DFT results

| compound | method | valence band offset ΔE_v (positive if lower in Ge3N4) [eV] | conduction band offset ΔE_c (positive if lower in Ge3N4) [eV] |
|---|---|---|---|
| orthorhombic LaScO3(001)/α-Ge3N4(10-10) heterointerface | r²SCAN+rVV10 with HSE06 band edges | -1.76 | 0.257 |